DFT results

Task: estimate the RPBE//rev-vdW-DF2 result for cyclo[C(CHCH2)CHCHCHCH] adsorbed on Si-terminated IrSi(011) (axes b < a < c) (remark: the same calculation in rev-vdW-DF2 missed its lab check).
Answer: formation energy (against CH4(g) and H2(g)) 9.04 eV

Q: What does rev-vdW-DF2 give for an ordered monolayer of the sulfonic acid C8H18O3S (R-SO3H → RSO3* + ½ H2, R = octyl) on clean W(110) (remark: not checked against measurements; a small difference, which magnifies errors)?
A: The reaction energy per added molecule (on going from 3.54 to 4.04 per nm², negative if favourable) is -3.6 eV and the reaction energy per added molecule (on going from 4.04 to 4.72 per nm², negative if favourable) is -3.6 eV.

Q: What does RPBE//rev-vdW-DF2 give for cleavage of chlorine from surface-bound SiCl₃F, with SiCl₂F and Cl both staying adsorbed, on Mo₃Si(110) terminated by silicon (remark: DFT didn't follow the whole path)?
A: The energy of the transition state relative to the gas-phase reactant is 0.84 eV.

Q: What does r2SCAN+rVV10 give for hydroxylated anatase TiO₂(001) with 4.7 singly coordinated OH per nm², after adsorbing 6.2 HCl per nm² (1.28 nm² surface cell)?
A: The mean Bader charge (added H bonded to 1 O) is 0.63 e and the mean H-O bond length (added H bonded to 1 O) is 0.988 Å.

Task: estimate the DD-r2SCAN result for the germanium–vacancy complex (Ge_Si–Vac_N) in β-silicon nitride (N site, CN = 3 (Si), d_avg = 1.73 Å, M = 0 μB (q = +3), 1 μB (q = +2)) (remark: one charge is never the lowest (negative U); such values missed their lab check).
Answer: relaxation energy (charge +3, from the geometry of charge +2) 1.64 eV and relaxation energy (charge +2, from the geometry of charge +3) 2.30 eV

Task: estimate the HSE06 band edges on the r2SCAN+rVV10 line-up result for a shorted FeCAP made of (001)-oriented Pca21 Hf₀.₅Zr₀.₅O₂ and Rh(111) electrodes (8-cation-layer film, cation-ordered, fcc Rh electrodes strained to the film's lattice, monodomain, sharp interfaces, polarization referenced to the cubic fluorite phase) (remark: this method missed its lab check; the electrode is strained by up to 5.4%).
Answer: electron barrier (interface that the polarization points away from) 2.76 eV, electron barrier (interface that the polarization points toward) 3.01 eV, hole barrier (interface that the polarization points away from) 3.02 eV and hole barrier (interface that the polarization points toward) 2.76 eV

Q: What does HSE06 on r2SCAN geometries give for an In atom (bonded to 5 O; 3.90 Å from the defect) at an O vacancy (charge +2; the missing O was bonded to 1 In and 2 Ga; nearest metals In at 1.9 Å, Ga at 2.0 Å, Ga at 2.1 Å, In at 3.3 Å and In at 3.4 Å) in amorphous indium-gallium oxide (1:2 In:Ga) (remark: such values missed their lab check, which had only other elements; a learned potential made the glass; includes a lasting rearrangement of the glass)?
A: The quadrupole coupling C_Q of ¹¹⁵In is 277 MHz.

Q: What does PBEsol ΔSCF on HSE06 geometries give for an O atom (bonded to 1 Si at 1.59 Å and 1 Ga at 1.79 Å with an angle of 121°; 0.7 Å into the amorphous SiO2 from the interface) in a stack of SiO2 on GaN(1-100) (remark: atoms' shifts narrowly missed their lab check; one small model of the interface)?
A: The core-level O 1s binding-energy shift (relative to the mean line inside the amorphous SiO2) is -1.38 eV, the initial-state part of the O 1s shift (relative to the mean line inside the amorphous SiO2) is -0.38 eV and the final-state (screening) part of the O 1s shift (relative to the mean line inside the amorphous SiO2) is -1.00 eV.

Task: estimate the r2SCAN+rVV10 with HSE06 band edges result for indium substituting for antimony (In_Sb) in α-antimony telluride (remark: a further charge may be stable; this method missed its lab check).
Answer: only stable charge 0.00 e

Q: What does r2SCAN+rVV10 give for polar Pca2₁ HfO₂ with cation-site fractions of 3.12% Si and 3.12% Sn (fully relaxed, one Hf₃₀SiSnO₆₄ special quasirandom structure (SQS), single-domain, x_1 along the long axis and x_3 along P, with P referenced to fluorite) (remark: not checked against measurements)?
A: The elastic constant C11 is 324 GPa, the elastic constant C22 is 383 GPa, the elastic constant C33 is 394 GPa, the elastic constant C23 is 125 GPa, the elastic constant C13 is 88 GPa and the elastic constant C12 is 114 GPa.

Task: estimate the r2SCAN+rVV10 result for substrate-free 1L-GaTe with one adsorbed O atom (remark: the same atoms are lower as another defect; not checked against measurements).
Answer: binding energy of the free neutral atom to the sheet (positive if bound) 3.55 eV

Q: What does ωB97M-V/C-PCM//B3LYP-D4 give for the aqueous cleavage of the Ge-Si bond of Ge(OH)3-SiH3 (a cluster model of SiGe) by F⁻ (3 further explicit waters, etchant at 1 mol/L, associative path) (remark: this method missed its lab check)?
A: The Gibbs energy of the product complex relative to the separated reactants (25 °C) is -18.3 kJ/mol.

Q: What does r2SCAN+rVV10 give for one Cl2 molecule in BPSG (Si₂₈B₆P₄O₇₅ model, Si:B:P = 14:3:2) (TS, one cell's bottleneck, 6 Si/1 B/1 P/8 O ring, center 1.83 Å from nearest pristine-glass atom, min. contact 2.69 Å (Cl–O)) (remark: the glass is a bond-switching model; a lower path may be missing)?
A: The Bader charge of the molecule is 0.02 e, the bond length in the molecule is 1.978 Å, the largest displacement of an atom of the glass is 1.37 Å and the strain energy of the glass is 1.22 eV.

Q: What does DFT-LDA give for P21/c ZrO₂ with N substituting on 3.12% of anion sites, charge-balanced by O vacancies at 1.56% site concentration (clamping: polar-phase (001) plane at -2% biaxial strain, orientation: lowest in energy for this phase, cell: Zr₃₂O₆₁N₂) (remark: not checked against measurements)?
A: The mean static permittivity (at fixed strain) is 18.5, the static permittivity normal to the film (at fixed strain, with its long axis along the film's normal and its twofold axis in the film's plane) is 16.1, the mean optical permittivity is 5.42, the lowest principal static permittivity (at fixed strain) is 15.9, the middle principal static permittivity (at fixed strain) is 19.5 and the highest principal static permittivity (at fixed strain) is 20.2.

Task: estimate the r2SCAN+rVV10 result for a surface Ti atom (bonded to 5 N, and to F of the adsorbate; 0.1 Å below the adsorbate-free surface's top heavy atom; one of 2 alike) beside intact adsorbed BF3 on bare (100) face of TiN (adsorbed at an areal density of 0.86/nm²).
Answer: shortest bond length Ti-N 2.02 Å, longest bond length Ti-N 2.23 Å and bond length Ti-F (to the adsorbate) 2.17 Å

Task: estimate the r2SCAN+rVV10 result for the reaction O-H* + Hf(NMe2)4 → O-Hf(NMe2)3* + HNMe2 (Hf(NMe2)4 = tetrakis(dimethylamido)hafnium) at a full inhibitor layer of butanethiol (bound by BuSH + OH* → C4H9S* + H2O; 5.2 per nm²), less one molecule per cell, on a-InGaZnO₄ with an OH site density of 6.9 sites/nm² (1.16 nm² supercell) (remark: a surface atom is drawn up, over an unknown barrier; an unconfirmed saddle; one patch of a glass that a learned potential made; the slab has a lower form).
Answer: reacting H-N distance at the transition state 1.34 Å, reacting Hf-O distance at the transition state 2.21 Å, reacting O-H distance at the transition state 1.18 Å and reacting Hf-N distance at the transition state 2.26 Å

Q: What does r2SCAN-D4//ωB97X-D3(BJ) give for the gas-phase dissociative electron attachment e⁻ + Se(CF3) → Se + CF3⁻ (remark: not checked against measurements)?
A: The thermochemical threshold energy at 0 K is 1.08 eV.

Q: What does binary-encounter-Bethe (BEB) theory on Hartree-Fock orbitals with an ωB97M-V threshold give for gaseous Rh(cod) (name: (1,5-cyclooctadiene)rhodium) (remark: not checked against measurements; Hartree-Fock's electronic state may differ from DFT's)?
A: The peak total electron-impact ionization cross section is 26.3 Å² and the electron energy at the peak of the ionization cross section is 74 eV.

Q: What does r2SCAN+rVV10 with PBEsol's Born charges and ε∞ give for Ruddlesden-Popper-type Sr₂ZrO₄ ((001) film at -2% biaxial strain, space group Pbca, the ideal Ruddlesden-Popper cell's axes a ≤ b, single domain at 0 K and fixed strain) (remark: not checked against measurements)?
A: The lowest principal static permittivity is 14.5, the middle principal static permittivity is 24.1 and the highest principal static permittivity is 36.0.

Q: What does RPBE give for the rhenium–vacancy complex (Re_Co–Vac_Co) in CaF2-type cobalt disilicide (minimum-energy geometry along the jump path) (remark: not checked against measurements)?
A: The relaxation volume is 2.7 Å³.

Task: estimate the r2SCAN+rVV10 result for coherently strained Re on Rh(111) (1 atomic layer) (remark: the slab's magnetism may be an artefact).
Answer: work function 5.66 eV, shortest distance from the first layer to substrate Rh 2.60 Å, Bader charge per atom of the first layer 0.15 e, magnitude of the top layer's Hirshfeld spin moment per atom 0.00 μB and top layer's d-band centre relative to the Fermi level -1.04 eV

Q: What does HSE06-D3//r2SCAN+rVV10 give for HexSH adsorbed on 4H-SiC(0001), with one OH on each top Si atom (coverage 0.56 per nm², intact) (remark: not checked against measurements; an idealized termination)?
A: The adsorption energy (negative if bound) is -0.63 eV.

Q: What does r2SCAN+rVV10 give for polar orthorhombic (Pca21) Hf0.5Zr0.5O2 with Ce on 6.25% of the cation sites ((001) film at +2% biaxial strain, one quasi-random Hf15Zr15Ce2O64 cell)?
A: The effective coordination number of Ce is 6.7, the mean bond length of Ce is 2.281 Å, the effective coordination number of Hf is 6.6, the mean bond length of Hf is 2.146 Å, the effective coordination number of Zr is 6.6 and the mean bond length of Zr is 2.158 Å.

Q: What does RPBE//rev-vdW-DF2 give for ligand dissociation on Al/Co-terminated CoAl(110) (*Al(N(CH₃)₂)(Cp) → *Al(Cp) + *N(CH₃)₂) (remark: this method puts whole depositions too far uphill)?
A: The reaction energy (each species adsorbed separately) is 0.01 eV.